DFT results

The niobium-scandium pair (Nb_Hf–Sc_Hf) in monoclinic HfO2 [P2_1/c] (charge +1, spin 1/2, about C1 symmetry, nucleus: O with 3 Hf at 2.05 to 2.20 Å, 2.61 Å from the atom with the most spin) was studied in PBEsol on HSE06 geometries, where its isotropic ¹⁷O HFCC equals -9.86 MHz, its ¹⁷O anisotropic HFCC A_aniso (A∥ = A_iso + 2A_aniso) equals -16.3 MHz, its ¹⁷O C_Q equals -1.89 MHz and its spin-up minus spin-down electron count in the atom's Voronoi cell equals 0.105 electrons.